We ran r2SCAN on orthorhombic Eu2AgMg (Amm2, #38) (remark: doubtful: it relaxed to a cell whose proportions differ from the given one's by over 8%) and found that its mean atomic volume is 31 Å³/atom.
When WO3 (Pbcn) is calculated with HSE06 (remark: doubtful: two programs disagree under PBEsol), the average nearest-neighbor distance ⟨dNN⟩ is 1.774 Å, the shortest W nearest-neighbour distance is 1.757 Å and the first-shell W bond distance (max.) is 2.127 Å.